Computed values

We ran rVV10 on a neutral Te vacancy (site 4 of 6) in HfZrPtTe6 in P3m1 (36-atom cell) and found that its density of states within about 0.4 eV of the Fermi energy is 0.368 states/eV per atom.
When AlIrRu₃Ta₃ in I4mm is calculated with DFT-PBEsol, the density of states within about 0.4 eV of the Fermi energy is 0.594 states/eV per atom.
We ran DFT-HSE06 on a neutral missing chromium atom (V_Cr) in CrFe₃Ta₂ in R-3m (simulation box of 24 atoms) and found that its density of states within about 0.4 eV of the Fermi energy is 0.431 states/eV per atom, its near-EF spin polarization is 21.28 %, its net spin magnetic moment per cell is 31.55 μB and its maximum atom-resolved spin moment is 2.976 μB.
We ran DFT-HSE06 on Mo substituting for Cr in CrPt5 in Amm2 (1 in 6) and found that its density of states within about 0.4 eV of the Fermi energy is 0.770 states/eV per atom, its near-EF spin polarization is 6.15 %, its net spin magnetic moment per cell is 2.899 μB and its maximum atom-resolved spin moment is 3.370 μB.
When hafnium substituting for niobium (Hf_Nb) in Mo₅Nb₂Ta in I4/mmm (substitution level 1/8) is calculated with MGGAC, the density of states within about 0.4 eV of the Fermi energy is 0.606 states/eV per atom.
When Sn substituting for Ir in NbIr in P4/mmm (1 in 16) is calculated with DFT-HSE06, the density of states within about 0.4 eV of the Fermi energy is 0.571 states/eV per atom.
We ran rev-vdW-DF2 on Ti4TaNbP2 in Amm2 and found that its density of states within about 0.4 eV of the Fermi energy is 0.725 states/eV per atom.
We ran LDA (VWN) on As substituting for Si in ZrCoSiGe in R3m (25% As) and found that its density of states within about 0.4 eV of the Fermi energy is 0.530 states/eV per atom.
When a neutral Ga interstitial in In6GaN2As5 in R3m (42-atom cell) is calculated with DFT-HSE06, the density of states within about 0.4 eV of the Fermi energy is 0.077 states/eV per atom.
When a neutral helium interstitial (Heᵢ) in AlAuHf in P31m (simulation box of 27 atoms) is calculated with DFT-PBEsol, the density of states within about 0.4 eV of the Fermi energy is 0.427 states/eV per atom.
We ran DFT (LDA) on gallium substituting for platinum (Ga_Pt) in Pt₂Ru₃ in I4/mmm (substitution level 1/10) and found that its density of states within about 0.4 eV of the Fermi energy is 1.067 states/eV per atom.
When AuSbSn in P3m1 is calculated with r2SCAN+D3(BJ), the density of states within about 0.4 eV of the Fermi energy is 0.449 states/eV per atom.